Formula & Case & Method & Remark & Result \\
\hline
free pair of neutral manganese and osmium atoms & zero of energy at infinitely separated atoms, lowest electronic state obtained & scalar-relativistic LDA & not checked against measurements; lacks spin-orbit coupling, which matters here & potential energy of interaction with the atoms 1.6 Å apart -1.209 eV; potential energy of interaction with the atoms 1.8 Å apart -3.789 eV; potential energy of interaction with the atoms 2 Å apart -3.735 eV \\
free pair of neutral helium and sodium atoms & zero of energy at infinitely separated atoms, lowest electronic state obtained & scalar-relativistic MP2 & not checked against measurements & potential energy of interaction with the atoms 0.25 Å apart 360.1 eV; potential energy of interaction with the atoms 0.3 Å apart 243.3 eV; potential energy of interaction with the atoms 0.35 Å apart 173.5 eV; potential energy of interaction with the atoms 0.4 Å apart 130.0 eV; potential energy of interaction with the atoms 0.45 Å apart 101.9 eV; potential energy of interaction with the atoms 0.5 Å apart 82.58 eV \\
free pair of neutral neon and manganese atoms & zero of energy at infinitely separated atoms, lowest electronic state obtained & scalar-relativistic ωB97M-V & not checked against measurements & potential energy of interaction with the atoms 0.9 Å apart 72.01 eV; potential energy of interaction with the atoms 1 Å apart 46.93 eV; potential energy of interaction with the atoms 1.1 Å apart 30.18 eV; potential energy of interaction with the atoms 1.2 Å apart 19.54 eV; potential energy of interaction with the atoms 1.3 Å apart 12.95 eV; potential energy of interaction with the atoms 1.4 Å apart 8.316 eV \\
an isolated pair of neutral Zn and Ba atoms & lowest electronic state found, relative to the separate atoms & scalar-relativistic CCSD(T) & not checked against measurements & potential energy of interaction with the atoms 1 Å apart 178.0 eV; potential energy of interaction with the atoms 1.1 Å apart 115.4 eV; potential energy of interaction with the atoms 1.2 Å apart 77.11 eV; potential energy of interaction with the atoms 1.3 Å apart 52.65 eV; potential energy of interaction with the atoms 1.4 Å apart 36.49 eV; potential energy of interaction with the atoms 1.5 Å apart 25.64 eV \\
free pair of neutral titanium and xenon atoms & zero of energy at infinitely separated atoms, lowest electronic state obtained & scalar-relativistic LDA & not checked against measurements & potential energy of interaction with the atoms 0.25 Å apart 11850.5 eV; potential energy of interaction with the atoms 0.3 Å apart 7622.4 eV; potential energy of interaction with the atoms 0.35 Å apart 5149.1 eV; potential energy of interaction with the atoms 0.4 Å apart 3625.1 eV; potential energy of interaction with the atoms 0.45 Å apart 2640.2 eV; potential energy of interaction with the atoms 0.5 Å apart 1949.2 eV \\
free pair of neutral rhodium and barium atoms & zero of energy at infinitely separated atoms, lowest electronic state obtained & scalar-relativistic CCSD(T) & not checked against measurements; less sure, as one determinant describes the pair poorly & potential energy of interaction with the atoms 0.7 Å apart 1116.4 eV; potential energy of interaction with the atoms 2 Å apart -2.177 eV; potential energy of interaction with the atoms 2.2 Å apart -3.028 eV \\
free pair of neutral hydrogen and osmium atoms & zero of energy at infinitely separated atoms, lowest electronic state obtained & scalar-relativistic CCSD(T) & not checked against measurements; less sure, as one determinant describes the pair poorly & potential energy of interaction with the atoms 0.07 Å apart 8260.7 eV; potential energy of interaction with the atoms 0.1 Å apart 4703.5 eV; potential energy of interaction with the atoms 0.125 Å apart 3218.9 eV; potential energy of interaction with the atoms 0.15 Å apart 2303.3 eV; potential energy of interaction with the atoms 0.3 Å apart 508.0 eV \\
free pair of neutral strontium and niobium atoms & zero of energy at infinitely separated atoms, lowest electronic state obtained & scalar-relativistic PBE0 & not checked against measurements & potential energy of interaction with the atoms 0.3 Å apart 9640.3 eV; potential energy of interaction with the atoms 0.35 Å apart 6448.3 eV; potential energy of interaction with the atoms 0.4 Å apart 4544.9 eV; potential energy of interaction with the atoms 0.45 Å apart 3289.9 eV; potential energy of interaction with the atoms 0.5 Å apart 2347.9 eV; potential energy of interaction with the atoms 0.6 Å apart 1285.1 eV \\
free pair of neutral neon and zinc atoms & zero of energy at infinitely separated atoms, lowest electronic state obtained & scalar-relativistic PBE0 & not checked against measurements & potential energy of interaction with the atoms 1 Å apart 47.94 eV; potential energy of interaction with the atoms 1.1 Å apart 29.34 eV; potential energy of interaction with the atoms 1.2 Å apart 18.25 eV; potential energy of interaction with the atoms 1.3 Å apart 11.61 eV; potential energy of interaction with the atoms 1.4 Å apart 7.591 eV; potential energy of interaction with the atoms 1.5 Å apart 5.106 eV \\
free pair of neutral calcium and vanadium atoms & zero of energy at infinitely separated atoms, lowest electronic state obtained & scalar-relativistic ωB97M-V & not checked against measurements & potential energy of interaction with the atoms 1.1 Å apart 49.03 eV; potential energy of interaction with the atoms 1.2 Å apart 32.35 eV; potential energy of interaction with the atoms 1.3 Å apart 21.32 eV; potential energy of interaction with the atoms 1.4 Å apart 14.02 eV; potential energy of interaction with the atoms 1.5 Å apart 9.297 eV; potential energy of interaction with the atoms 1.6 Å apart 6.155 eV \\
free pair of neutral beryllium and manganese atoms & zero of energy at infinitely separated atoms, lowest electronic state obtained & scalar-relativistic LDA & not checked against measurements & potential energy of interaction with the atoms 1.4 Å apart 2.097 eV; potential energy of interaction with the atoms 1.5 Å apart 1.042 eV; potential energy of interaction with the atoms 1.6 Å apart 0.359 eV; potential energy of interaction with the atoms 1.8 Å apart -0.243 eV; potential energy of interaction with the atoms 2 Å apart -0.633 eV; potential energy of interaction with the atoms 2.2 Å apart -0.724 eV \\
free pair of neutral arsenic and antimony atoms & zero of energy at infinitely separated atoms, lowest electronic state obtained & scalar-relativistic MP2 & not checked against measurements & potential energy of interaction with the atoms 0.8 Å apart 502.8 eV; potential energy of interaction with the atoms 0.9 Å apart 305.9 eV; potential energy of interaction with the atoms 1 Å apart 189.0 eV; potential energy of interaction with the atoms 1.1 Å apart 119.6 eV; potential energy of interaction with the atoms 1.2 Å apart 77.04 eV; potential energy of interaction with the atoms 1.3 Å apart 49.92 eV \\
free pair of neutral chlorine and titanium atoms & zero of energy at infinitely separated atoms, lowest electronic state obtained & scalar-relativistic CCSD(T) & not checked against measurements & potential energy of interaction with the atoms 0.2 Å apart 7290.1 eV; potential energy of interaction with the atoms 0.25 Å apart 4692.8 eV; potential energy of interaction with the atoms 0.3 Å apart 3111.8 eV; potential energy of interaction with the atoms 0.35 Å apart 2122.5 eV; potential energy of interaction with the atoms 0.4 Å apart 1503.3 eV; potential energy of interaction with the atoms 0.45 Å apart 1100.1 eV \\
free pair of neutral chromium and yttrium atoms & zero of energy at infinitely separated atoms, lowest electronic state obtained & scalar-relativistic LDA & not checked against measurements & potential energy of interaction with the atoms 0.6 Å apart 879.1 eV; potential energy of interaction with the atoms 0.7 Å apart 517.3 eV; potential energy of interaction with the atoms 0.8 Å apart 299.9 eV; potential energy of interaction with the atoms 0.9 Å apart 176.0 eV; potential energy of interaction with the atoms 1 Å apart 106.6 eV; potential energy of interaction with the atoms 1.1 Å apart 64.24 eV \\
free pair of neutral gallium and hafnium atoms & zero of energy at infinitely separated atoms, lowest electronic state obtained & scalar-relativistic LDA & not checked against measurements & potential energy of interaction with the atoms 0.35 Å apart 7822.6 eV; potential energy of interaction with the atoms 0.4 Å apart 5267.8 eV; potential energy of interaction with the atoms 0.45 Å apart 3679.3 eV; potential energy of interaction with the atoms 0.5 Å apart 2639.7 eV; potential energy of interaction with the atoms 0.6 Å apart 1409.7 eV; potential energy of interaction with the atoms 0.7 Å apart 767.4 eV \\
free pair of neutral argon and barium atoms & zero of energy at infinitely separated atoms, lowest electronic state obtained & scalar-relativistic CCSD(T) & not checked against measurements & potential energy of interaction with the atoms 0.4 Å apart 3188.6 eV; potential energy of interaction with the atoms 0.45 Å apart 2327.1 eV; potential energy of interaction with the atoms 0.5 Å apart 1744.9 eV; potential energy of interaction with the atoms 0.6 Å apart 1005.8 eV; potential energy of interaction with the atoms 0.7 Å apart 613.2 eV; potential energy of interaction with the atoms 0.8 Å apart 401.2 eV \\
free pair of neutral silicon and selenium atoms & zero of energy at infinitely separated atoms, lowest electronic state obtained & scalar-relativistic PBE0 & not checked against measurements & potential energy of interaction with the atoms 1.8 Å apart -4.214 eV; potential energy of interaction with the atoms 2 Å apart -5.447 eV \\
free pair of neutral beryllium and chromium atoms & zero of energy at infinitely separated atoms, lowest electronic state obtained & scalar-relativistic LDA & not checked against measurements & potential energy of interaction with the atoms 1.3 Å apart 5.272 eV; potential energy of interaction with the atoms 1.4 Å apart 3.589 eV; potential energy of interaction with the atoms 1.5 Å apart 2.268 eV; potential energy of interaction with the atoms 1.6 Å apart 1.345 eV; potential energy of interaction with the atoms 1.8 Å apart -0.067 eV; potential energy of interaction with the atoms 2 Å apart -0.886 eV \\
free pair of neutral carbon and niobium atoms & zero of energy at infinitely separated atoms, lowest electronic state obtained & scalar-relativistic LDA & not checked against measurements & potential energy of interaction with the atoms 1.5 Å apart -5.920 eV \\
free pair of neutral lutetium and gold atoms & zero of energy at infinitely separated atoms, lowest electronic state obtained & scalar-relativistic ωB97M-V & not checked against measurements & potential energy of interaction with the atoms 0.45 Å apart 7437.1 eV; potential energy of interaction with the atoms 0.5 Å apart 5232.7 eV; potential energy of interaction with the atoms 0.6 Å apart 2648.7 eV; potential energy of interaction with the atoms 0.7 Å apart 1443.5 eV; potential energy of interaction with the atoms 0.8 Å apart 822.4 eV; potential energy of interaction with the atoms 0.9 Å apart 482.7 eV \\
free pair of neutral rubidium and bismuth atoms & zero of energy at infinitely separated atoms, lowest electronic state obtained & scalar-relativistic MP2 & not checked against measurements & potential energy of interaction with the atoms 0.45 Å apart 5077.4 eV; potential energy of interaction with the atoms 0.5 Å apart 3631.1 eV; potential energy of interaction with the atoms 0.6 Å apart 1998.4 eV; potential energy of interaction with the atoms 0.7 Å apart 1183.9 eV; potential energy of interaction with the atoms 0.8 Å apart 723.5 eV; potential energy of interaction with the atoms 0.9 Å apart 451.3 eV \\
free pair of neutral nitrogen and phosphorus atoms & zero of energy at infinitely separated atoms, lowest electronic state obtained & scalar-relativistic Hartree-Fock & not checked against measurements & potential energy of interaction with the atoms 0.1 Å apart 7983.9 eV; potential energy of interaction with the atoms 0.125 Å apart 5614.1 eV; potential energy of interaction with the atoms 0.15 Å apart 4158.9 eV; potential energy of interaction with the atoms 0.2 Å apart 2523.6 eV; potential energy of interaction with the atoms 0.25 Å apart 1638.5 eV; potential energy of interaction with the atoms 0.3 Å apart 1098.8 eV \\
an isolated pair of neutral La and Ir atoms & lowest electronic state found, relative to the separate atoms & scalar-relativistic LDA & not checked against measurements; lacks spin-orbit coupling, which matters here & potential energy of interaction with the atoms 1.8 Å apart -4.876 eV; potential energy of interaction with the atoms 2 Å apart -8.703 eV \\
an isolated pair of neutral Zr and Pd atoms & lowest electronic state found, relative to the separate atoms & scalar-relativistic LDA & not checked against measurements & potential energy of interaction with the atoms 0.7 Å apart 896.8 eV; potential energy of interaction with the atoms 0.8 Å apart 530.1 eV; potential energy of interaction with the atoms 0.9 Å apart 312.0 eV; potential energy of interaction with the atoms 1 Å apart 186.4 eV; potential energy of interaction with the atoms 1.1 Å apart 113.0 eV; potential energy of interaction with the atoms 1.2 Å apart 68.74 eV \\